crystal  symmetry  system  theory  result
K2NiO2  I4/mmm  -  PBEsol  formation energy per atom -1.2 eV atom⁻¹
Sc2LuAlO6  R3  on the lattice of Ga2LuAlO6  RPBE  calculated minimum direct band gap 4.745 eV